Calculated properties

PET-OMAD-S+D3(BJ) (machine-learned potential) run on Cd3ZnTe2Se2 [Amm2] finished: E_f = -0.37 eV per atom